{"compound": "Y2Si2O7 glass", "system": "reaction Y-O + NH3 → Y-NH2 + H-O of one molecule with one Y-O bond, reacting bond 2.26 Å long, chosen for low transition-state and product energies, attacked atom Y bonded to 8 O, leaving atom O bonded to 1 Si and 2 Y, angles 98° and 141° to the bond", "method": "rev-vdW-DF2 on r2SCAN+rVV10 geometries", "remark": "not checked against measurements; a learned potential made the glass; other bonds change too; the search is unsure in glasses with a metal", "encounter complex energy relative to the infinitely separated molecule and glass [eV]": -0.60}
{"compound": "hydrogenated amorphous silicon, with 10% H (modelled as H12Si108)", "system": "reaction Si-H + CH3OH → Si-OCH3 + H2 of one molecule with one Si-H bond, at one 1.5 Å bond picked as typical, with the attacked Si bonded to H at 1.50, Si at 2.38, Si at 2.39 and Si at 2.41 Å, and the leaving H to 1 Si", "method": "PBE0-D3(BJ) on r2SCAN+rVV10 geometries", "remark": "not checked against measurements; a learned potential made the glass; some cells of the glass have a lower form", "encounter complex energy relative to the infinitely separated molecule and glass [eV]": -0.23}
{"compound": "ordinary-density a-SiO2 constructed with a bond-switching algorithm", "system": "reaction Si-O + HCl → Si-Cl + H-O of one molecule with one Si-O bond, site selected as typical, Si–O distance 1.62 Å, first shell of 4 O for the attacked Si and 2 Si for the leaving O, Si–O–Si = 156°", "method": "rev-vdW-DF2 on r2SCAN+rVV10 geometries", "remark": "not checked against measurements; the glass is a bond-switching model", "encounter complex energy relative to the infinitely separated molecule and glass [eV]": -0.38}
{"compound": "GeO2 glass", "system": "reaction Ge-O + HCl → Ge-Cl + H-O of one molecule with one Ge-O bond, site selected as typical, Ge–O distance 1.74 Å, first shell of 4 O for the attacked Ge and 2 Ge for the leaving O, Ge–O–Ge = 126°", "method": "r2SCAN+rVV10", "remark": "not checked against measurements; a learned potential made the glass", "encounter complex energy relative to the infinitely separated molecule and glass [eV]": -0.21}
{"compound": "amorphous Si42C10O64 cell representing H-free SiOC with 9 at.% C", "system": "reaction Si-C + H2S → Si-SH + H-C of one molecule with one Si-C bond, scission of one typical 1.88 Å bond, first shell of attacked Si: 2 O + 2 C, of departing C: 4 Si, Si–C–Si angles involving this bond 87°, 109° and 139°", "method": "rev-vdW-DF2 on r2SCAN+rVV10 geometries", "remark": "not checked against measurements; the glass is a bond-switching model", "encounter complex energy relative to the infinitely separated molecule and glass [eV]": -0.45}
{"compound": "Al2SiO5 glass", "system": "reaction Al-O + H2 → Al-H + H-O of one molecule with one Al-O bond, one representative bond, d(Al–O) = 1.76 Å, forming ∠Al–O–Al = 114° and 128°, attacked Al bound to 4 O, leaving O to 3 Al", "method": "r2SCAN+rVV10", "remark": "not checked against measurements; a learned potential made the glass; the search is unsure in glasses with a metal", "encounter complex energy relative to the infinitely separated molecule and glass [eV]": -0.02}
{"compound": "La2Si2O7 glass", "system": "reaction La-O + H2S → La-SH + H-O of one molecule with one La-O bond, one representative bond of length 2.43 Å between the attacked La (bound to 6 O) and the departing O (bound to 1 Si and 2 La, at 116° and 136° to the bond)", "method": "r2SCAN on r2SCAN+rVV10 geometries", "remark": "not checked against measurements; a learned potential made the glass; other bonds change too; the search is unsure in glasses with a metal", "encounter complex energy relative to the infinitely separated molecule and glass [eV]": 1.18}
{"compound": "amorphous SiO2 containing one OH for every six silicon atoms (simulated as Si36O75H6)", "system": "reaction Si-O + CH3OH → Si-OCH3 + H-O of one molecule with one Si-O bond, site selected as typical, Si–O distance 1.62 Å, first shell of 4 O for the attacked Si and 2 Si for the leaving O, Si–O–Si = 128°", "method": "r2SCAN+rVV10", "remark": "not checked against measurements; the glass is a bond-switching model", "encounter complex energy relative to the infinitely separated molecule and glass [eV]": -0.18}
{"compound": "Si28B6P4O75 model of BPSG with three B and two P for every 14 Si", "system": "reaction B-O + H2S → B-SH + H-O of one molecule with one B-O bond, at a representative 1.35 Å B–O bond, attacked B coordinated by 3 O, leaving O by 1 B and 1 Si, B–O–Si angle 142°", "method": "rev-vdW-DF2 on r2SCAN+rVV10 geometries", "remark": "not checked against measurements; the glass is a bond-switching model", "encounter complex energy relative to the infinitely separated molecule and glass [eV]": -0.07}
{"compound": "As2Se3 glass", "system": "reaction As-Se + HF → As-F + H-Se of one molecule with one As-Se bond, site selected as typical, As–Se distance 2.4 Å, first shell of 3 Se for the attacked As and 2 As for the leaving Se, As–Se–As = 106°", "method": "PBE0-D3(BJ) on r2SCAN+rVV10 geometries", "remark": "not checked against measurements; a learned potential made the glass", "encounter complex energy relative to the infinitely separated molecule and glass [eV]": -0.25}
{"compound": "Al3O3N glass", "system": "reaction Al-O + HCl → Al-Cl + H-O of one molecule with one Al-O bond, one representative bond, length 1.76 Å, reacting Al center with 2 O and 2 N neighbors, departing O with 3 Al at 93° and 137° relative to the bond", "method": "r2SCAN on r2SCAN+rVV10 geometries", "remark": "not checked against measurements; a learned potential made the glass; the search is unsure in glasses with a metal", "encounter complex energy relative to the infinitely separated molecule and glass [eV]": 3.92}
{"compound": "Si32P4O74 model of phosphosilicate glass with one phosphorus atom per eight silicon atoms", "system": "reaction Si-O + H2S → Si-SH + H-O of one molecule with one Si-O bond, one scissile bond of 1.63 Å selected for a low-lying transition state, with 4 O around the target Si and 2 Si around the leaving O, whose other bond is at 127° to it", "method": "PBE0-D3(BJ) on r2SCAN+rVV10 geometries", "remark": "not checked against measurements; the glass is a bond-switching model", "encounter complex energy relative to the infinitely separated molecule and glass [eV]": -0.35}